Computed values

DFT (r2SCAN) run on Mg2VN3 in Cmc21 finished: splitting between the lowest and next conduction bands at the conduction band minimum = 0.19 eV, minimum splitting between the top two valence bands near the VBM = 0.00 eV, smallest principal effective mass of holes = 0.79 m₀, largest principal effective mass of holes = 4.14 m₀, magnitude of the exchange splitting of the valence band edge = 0.00 eV, splitting between the top two valence bands at the VBM = 0.03 eV
DFT (r2SCAN) run on ordered Mg₀.₂₅Cd₀.₇₅S in No. 215 finished: splitting between the lowest and next conduction bands at the conduction band minimum = 1.93 eV, minimum splitting between the top two valence bands near the VBM = 0.00 eV, smallest principal effective mass of holes = 1.06 m₀, largest principal effective mass of holes = 1.06 m₀, magnitude of the exchange splitting of the valence band edge = 0.00 eV, splitting between the top two valence bands at the VBM = 0.00 eV